crystal & symmetry & case & theory & remark & result \\
\hline
Ni$_5$Al$_3$ & Cmmm, orthorhombic & nickel-on-aluminum-site plus aluminum monovacancy pair, with b the longer of the a and b axes & r2SCAN meta-GGA & not checked against measurements; a lower form of the defect may exist & ΔV$_m$ (c axis) 1.4 Å³; Vineyard prefactor of the jump rate, c-axis hop 47 THz; absolute value of the imaginary vibrational frequency at the transition state for the jump along the c axis 2.6 THz \\
amorphous oxide of In and Ga in the atomic ratio 3:1 & - & O atom (bonded to 2 In and 1 Ga at 1.86 to 2.14 Å), no defects, quench #2 & HSE06 on r²SCAN geometries & such values missed their lab check; a learned potential made the glass & ¹⁷O quadrupolar coupling constant C_Q 4.69 MHz \\